According to rev-vdW-DF2, NaSbS2 (#7) has an E_form of -0.72 eV per atom.
At the HSE06 level, SrCuSF (#129) shows an E_form of -2.25 eV per atom.
At the r2SCAN level, V2O5 (#166) shows an E_form of -2.43 eV per atom. In experiments on V2O5 (Pmmn), the formation enthalpy is -373 kcal/mol (298 K).
According to r2SCAN, Ni3SnSiP (#36) has an E_form of -0.39 eV per atom.